{"compound": "Ta₄MoRuC₂N₄", "space_group": "Cm", "method": "WC", "calculated band-gap energy [eV]": 0.0}
{"compound": "TaNbMn", "space_group": "Imma", "system": "no spin", "method": "r²SCAN", "D(E) averaged from about 0.4 eV below to about 0.4 eV above E_F [states/eV per atom]": 0.904}
{"compound": "Mn₂RuGa", "space_group": "P4/mmm", "system": "at 2 GPa", "method": "SCAN", "D(E) averaged from about 0.4 eV below to about 0.4 eV above E_F [states/eV per atom]": 0.497, "maximum spin magnetic moment on a single atom [μ_B]": 3.588}
{"compound": "Pb₂SnSiSb₄", "space_group": "I-4", "system": "at 4.5 GPa", "method": "HSE12", "calculated band-gap energy [eV]": 0.0}
{"compound": "AlGaO₃", "space_group": "C2/c", "system": "-1.6% biaxial strain in the (001) plane", "method": "SOGGA", "hole effective mass (harmonic mean over directions) [m0]": 1.946}
{"compound": "Ca2YRuO6", "space_group": "C2/m", "method": "r²SCAN", "remark": "not the ground state", "maximum spin magnetic moment on a single atom [μ_B]": 2.103}
{"compound": "monoclinic AlNbO₄", "space_group": "C2/m", "system": "+0.75% uniaxial strain along [010]", "method": "PBEsol", "calculated band-gap energy [eV]": 3.5}
{"compound": "ordered W₀.₆₂₅Mo₀.₃₇₅", "space_group": "P4/mmm", "method": "r²SCAN", "shear modulus (VRH average) [GPa]": 151.6, "Hill Young's modulus E_H [GPa]": 389.7, "c11 [GPa]": 539.9, "c12 [GPa]": 182.3, "c13 [GPa]": 185.2, "c33 [GPa]": 538.2}